First-principles data

[one-shot HSE06 on r²SCAN+rVV10 orbitals and geometries] a free-standing (010) film of 6 cation layers cut from polar orthorhombic (Pca21) HfO2, polar axis c, at -1.5% biaxial strain, bare (remark: not checked against measurements; it may have no barrier to the lower form; only metastable): surface energy (mean of both faces, relative to the equally strained crystal) = 2.0 J/m2, ΔE vs. unstrained bulk m-phase (P21/c) = 619.2 meV per cation